When Be3Sb2P4 (R-3m) is calculated with r2SCAN+rVV10, the density ρ is 4.13 g cm⁻³, the signed distance to the hull of all other phases (positive above) is 371 meV/atom, the atomisation energy per atom is 3.41 eV atom⁻¹ and the N(EF) is 0.34 per eV per atom.
When Bi1 O5 Si1 Ti1 (P-1) is calculated with r2SCAN+U+rVV10, the density ρ is 5.57 g cm⁻³, the signed distance to the hull of all other phases (positive above) is 107 meV/atom and the N(EF) is 0.00 per eV per atom.
When O3 Os1 Tl1 (P1) is calculated with r²SCAN, the E_f is -1.1 eV atom⁻¹.
When the Bi1 Cd1 La1 O1(001) surface (P4/nmm) is calculated with r²SCAN (remark: may be polar), the specific surface energy is 0.7 J/m².
We ran HSE06+D3 on BiPtTiO6 (P212121) and found that its net magnetic moment μ is 0.0 μB/atom.
As measured, V2O5 (Pmmn) has a cohesive energy of 5.56 eV per atom. As measured, V2O5 (orthorhombic, Pmmn) has a density of 3.35 g/cm³. When ζ-V2O5 (C2/m) is calculated with r²SCAN, the density ρ is 3.46 g cm⁻³, the signed distance to the hull of all other phases (positive above) is 35 meV/atom and the atomisation energy per atom is 5.79 eV atom⁻¹.
When Ca3 Mg1 O6 Tc1 (R-3c) is calculated with r²SCAN, the maximum local magnetic moment is 1.62 μB, the spontaneous magnetization is 0.00 T and the energy advantage of parallel spin alignment over the best alternative arrangement is -34 meV per magnetic atom.
When MnSiN2 (Pna21) is calculated with r²SCAN, the E_f is -1.0 eV atom⁻¹.
When MgHgNi2O4 (P-3m1) is calculated with r2SCAN+U, the average volume per atom is 11 Å³/atom.
We ran r²SCAN on Fe3 H1 (I4/mmm) and found that its G-modulus is 59 GPa and its Young modulus is 159 GPa.
We ran GGA-PBEsol on the Al1 C1 Mn2(10-10) surface (P63/mmc) and found that its specific surface energy is 2.0 J/m².
When Ag1 Al2 Li1 Te4 (I-4) is calculated with r2SCAN+rVV10, the net magnetic moment μ is 0.0 μB/atom.
We ran r²SCAN on the (0001) surface of Zr2Ta2CuC3 (P63/mmc) and found that its specific surface energy is 1.9 J/m².
We ran spin-polarised G0W0 from r2SCAN (with r2SCAN+U's spin-orbit coupling added) on BaFe2S4 (I422) (start: r²SCAN) and found that its spin–orbit-corrected G₀W₀(r²SCAN) bandgap is 2.17 eV, its energy separation between spin-up and spin-down conduction band minima from single-shot GW on r2SCAN with SOC is 0.00 eV and its energy of the lowest unoccupied d level above the conduction band minimum (G0W0 on r2SCAN, with SOC) is 0.00 eV.
We ran r2SCAN+rVV10 on the Ca2 Cd1 O3(001) surface (I4/mmm) and found that its specific surface energy is 0.9 J/m².
When Au2 Mn1 Zr1 (P4/nmm) is calculated with r²SCAN, the signed distance to the hull of all other phases (positive above) is 40 meV/atom, the atomisation energy per atom is 4.44 eV atom⁻¹ and the N(EF) is 0.41 per eV per atom.